Formula; Space group; Method; Remark; Result
SrBe2P2; P-3m1, trigonal; MS2; -; harmonic average of the effective mass of holes over crystal directions 0.315 m_e
ScNiAs; F-43m; LDA (VWN); -; harmonic average of the effective mass of holes over crystal directions 0.299 m_e
MgZn5S4Se2; P3m1, trigonal; DFT (PBEsol); -; "harmonic average of the effective mass of holes over crystal directions 0.380 m_e; Hill shear modulus 27.64 GPa; VRH-averaged elastic modulus E 73.19 GPa; c11 110.7 GPa; c12 53.62 GPa"
BiSb3Te4I4; P3m1, trigonal; HSE06+D3(BJ); -; "harmonic average of the effective mass of holes over crystal directions 0.614 m_e; Hill shear modulus 17.15 GPa; VRH-averaged elastic modulus E 42.71 GPa; c11 61.22 GPa; c12 15.90 GPa; c13 15.85 GPa"
HgCd3Se2Te2; Amm2, orthorhombic; DFT (r2SCAN); -; harmonic average of the effective mass of holes over crystal directions 0.129 m_e
Cs2PoBrCl5; I4mm, tetragonal; DFT (LDA); -; harmonic average of the effective mass of holes over crystal directions 2.099 m_e
CsGaTe2; P-1; DFT (r2SCAN); -; "harmonic average of the effective mass of holes over crystal directions 1.442 m_e; Hill shear modulus 3.94 GPa; VRH-averaged elastic modulus E 10.58 GPa; total-energy difference E − E_C2/c 1.65 meV atom⁻¹; VRH Poisson's ratio 0.344"
Ca2PH; P-3m1, trigonal; DFT (PBEsol); doubtful; harmonic average of the effective mass of holes over crystal directions 0.977 m_e
Y2Na2S2TeSe; Amm2; DFT (LDA); -; "harmonic average of the effective mass of holes over crystal directions 0.313 m_e; energy relative to the composition-weighted average of YNaSSe and YNaSTe in their Cmmm forms 2.084 meV atom⁻¹"
Li3SbS3Te; R3m, rhombohedral; DFT (LDA); doubtful; harmonic average of the effective mass of holes over crystal directions 1.110 m_e
KNaCu2Te2; P-3m1, trigonal; DFT (PBEsol); -; "harmonic average of the effective mass of holes over crystal directions 0.165 m_e; Hill shear modulus 20.23 GPa; VRH-averaged elastic modulus E 50.72 GPa; c11 103.0 GPa; c12 41.72 GPa"
Te3SeO8; Pm, monoclinic; DFT (PBEsol); -; harmonic average of the effective mass of holes over crystal directions 1.510 m_e